DFT results

the CoBa2B2O6(100) surface (#12) (t_film = 8.3 Å) was studied in GGA-PBEsol (remark: not the ground state), where its magnetic moment equals 0.27 μB per atom.